Calculated properties

We ran r2SCAN on diffusion of interstitial chlorine in N1 Ta1 (P-62m, no. 189) (at the rate-limiting saddle point for three-dimensional migration, Cl adjacent to 4 Ta and 6 N, host N shifted off the lattice sites, while at equilibrium Cl replaces one N and pushes it out) and found that its smallest ħω of the three localized Cl modes in a rigid host lattice is 49 meV, its Cl LVM energy (middle of 3 modes, fixed host) is 63 meV and its energy of the highest of the three local vibrational modes of Cl in a frozen host lattice is 69 meV.